Computed values

With rev-vdW-DF2, we obtain for CH3CH2C adsorbed on Mo(110) (remark: this method missed its lab check) a reaction energy of formation from gaseous CH4 and gaseous H2 of 1.23 eV.
With optB88-vdW//rev-vdW-DF2, we obtain for RuO(Me-amd) adsorbed on the Ru(0001) surface (Me-amd: N,N'-dimethylacetamidinate) (remark: the same calculation in rev-vdW-DF2 missed its lab check) a formation energy with Ru(s), CH4(g), NH3(g), H2O(g) and H2(g) as reference species of 3.47 eV.
Calculations on one added water molecule (whole or as two hydroxyls) in amorphous In-Zn oxide (In:Zn = 2:1) (at a site beside a void where it rests at charge 0 as two hydroxyls, with O bonded to Zn at 1.99 Å, In at 2.29 Å, In at 2.33 Å, and O bonded to Zn at 1.94 Å, Zn at 2.06 Å, In at 2.37 Å, Fermi level at the conduction band minimum, against water vapour) with HSE (remark: a learned potential made the glass; not checked against measurements, and a related check on crystals missed; without dispersion; one site in one model; includes a lasting rearrangement of the glass) yield an E_form, charge state 0 of -0.99 eV.
With RPBE//rev-vdW-DF2, we obtain for adsorbed SiH on Rh(111) with preadsorbed CO at 7.9 per nm² (1.01 nm² cell) (remark: the same calculation in rev-vdW-DF2 missed its lab check on clean surfaces) a reaction energy of formation from gaseous SiH4 and gaseous H2 of -0.75 eV and a change in adsorption energy relative to the clean surface (positive = weaker binding) of 0.65 eV.
Calculations on Co/Si-terminated CoSi(100) with adsorbed CH3N(CH2)CHCHNCH3 with optB88-vdW//rev-vdW-DF2 (remark: the same calculation in rev-vdW-DF2 missed its lab check) yield a formation energy E_f with respect to gaseous CH4, NH3 and H2 of 4.33 eV.
With optB88-vdW//rev-vdW-DF2, we obtain for Co(CO)3 adsorbed on the Co (0001) facet (remark: the same calculation in rev-vdW-DF2 missed its lab check; a ligand is bound by another atom than usual) a formation energy relative to Co(s), CH4(g), H2O(g) and H2(g) of 3.79 eV.
With RPBE//rev-vdW-DF2, we obtain for Ni(Me-amd) adsorbed on Al/Ni-terminated NiAl(110) precovered with 4.9 CN per nm² (1.64 nm² cell, Me-amd: N,N'-dimethylacetamidinate) (remark: the same calculation in rev-vdW-DF2 missed its lab check on clean surfaces) a formation energy relative to Ni(s), CH4(g), NH3(g) and H2(g) of 5.54 eV.
With r²SCAN, we obtain for N on O's site in amorphous InGaZnO4 of low density (5.53 g/cm³) (at an O site originally bonded to In at 2.13 Å, In at 2.16 Å, In at 2.22 Å, In at 2.34 Å, Fermi level at the conduction band minimum, against ½N2 and ½O2) (remark: a learned potential made the glass; not checked against measurements, and a related check on crystals missed; one site in one model) an E_form, charge state +1 of 5.47 eV and an E_form, charge state -1 of 4.03 eV.
Calculations on O_i point defect near the interface of a-HfO2 on a-InGaZn4O7 (1.2 Å into the amorphous HfO2 from interface 1, bonded to 2 O at charge +2, bonded to 2 Hf + 1 Zn at charge -2, Fermi level at the VBM of amorphous InGaZn4O7, against O2 molecules) with HSE (remark: one site in one model; includes a wider rearrangement of the stack; the defect moves or rebonds away from this site; not checked against measurements) yield an E_form(q = -2) of 4.38 eV.
With DD-PBE0, we obtain for Cl interstitial in amorphous In-Ga-O (In:Ga = 2:1) (at a site where it rests at charge -1 as a chloride ion, with Cl bonded to In at 2.61 Å, In at 2.61 Å, In at 2.89 Å, Fermi level at the conduction band minimum, against ½Cl2) (remark: a learned potential made the glass; not checked against measurements; one site in one model) an E_form, charge state -1 of -0.42 eV.
Calculations on Mo(CH3C(CH2)(CH3)N) adsorbed on Mo/Si-terminated tetragonal MoSi2(110) with RPBE//rev-vdW-DF2 (remark: the same calculation in rev-vdW-DF2 missed its lab check) yield a formation energy relative to Mo(s), CH4(g), NH3(g) and H2(g) of 5.67 eV.
Calculations on N adatom on Al/Ir-terminated IrAl(110) with rev-vdW-DF2 (remark: this method missed its lab check) yield a reaction energy of formation from gaseous NH3 and gaseous H2 of 0.91 eV.
Calculations on atomic Al adsorbed on Al/Sc-terminated Al3Sc(111) with r2SCAN+rVV10//rev-vdW-DF2 (remark: the same calculation in rev-vdW-DF2 missed its lab check) yield a formation energy with respect to Al(s) of 0.04 eV.
With rev-vdW-DF2, we obtain for CH3NH* on Si-terminated t-WSi2(112) (remark: this method missed its lab check) a formation energy E_f with respect to gaseous CH4, NH3 and H2 of -0.21 eV.
With r²SCAN, we obtain for the chlorine-on-oxygen substitutional defect in amorphous indium-gallium-zinc oxide (In:Ga:Zn molar ratio of 1:3:6) (at an O site originally bonded to Ga at 1.84 Å, Zn at 1.99 Å, Zn at 2.01 Å, Zn at 2.07 Å, Fermi level at the conduction band minimum, against ½Cl2 and ½O2) (remark: a learned potential made the glass; not checked against measurements; one site in one model; in a larger cell the conduction band may take its electrons) an E_form, charge state -1 of 3.15 eV.
With HSE06 (relaxed in HSE06), we obtain for amorphous indium zinc oxide (1:3 In:Zn) with one O replaced by F (at an O site originally bonded to Zn at 1.95 Å, Zn at 1.99 Å, Zn at 2.04 Å, In at 2.08 Å, Fermi level at the conduction band minimum, against ½F2 and ½O2) (remark: a learned potential made the glass; not checked against measurements; one site in one model; may include the glass's own relaxation) an E_form, charge state +1 of -0.87 eV.
With r2SCAN+rVV10//rev-vdW-DF2, we obtain for SiHI adsorbed on Si-terminated ZrSi2(021) (axes c < a < b) (remark: the same calculation in rev-vdW-DF2 missed its lab check) a formation energy E_f with respect to gaseous SiH4, HI and H2 of -1.83 eV.
With r2SCAN+rVV10//rev-vdW-DF2, we obtain for Ti(CH3CH(CH3)OH)(CH3CH(CH3)O)3(NH2) adsorbed on N/Ti-terminated TiN(100) (remark: the same calculation in rev-vdW-DF2 missed its lab check) a formation energy with Ti(s), CH4(g), H2O(g), NH3(g) and H2(g) as reference species of 0.52 eV.
With optB88-vdW//rev-vdW-DF2, we obtain for c-CH2CH2CH2CH2CH/Ir(211) (remark: the same calculation in rev-vdW-DF2 missed its lab check) a reaction energy of formation from gaseous CH4 and gaseous H2 of 2.86 eV.
With r2SCAN+rVV10//rev-vdW-DF2, we obtain for Co/Si-terminated CoSi2(110) with adsorbed CH3CCC (remark: the same calculation in rev-vdW-DF2 missed its lab check) a reaction energy of formation from gaseous CH4 and gaseous H2 of 5.26 eV.